Computed values

formula & space group & case & method & remark & E_surf [J/m^2] \\
\hline
trigonal CdPb₂STe₂ & #164 & (10-10) facet, 11.3 Å film & MS1 & doubtful: it includes the strain energy of another functional's geometry & 0.31 \\